Computed values

Formula & Space group & System & Functional & Result \\
\hline
Ta$_5$Ge$_3$ & I4/mcm, no. 140 & +1% biaxial strain in the (001) plane, other dimensions held & GGA-PBEsol & DOS within ~0.4 eV of E$_F$ 0.390 states/eV per atom \\
ordered AlAs$_{0.75}$P$_{0.25}$ & P3m1, no. 156 & - & GFN1-xTB (tight binding) & bulk elastic modulus 68 GPa \\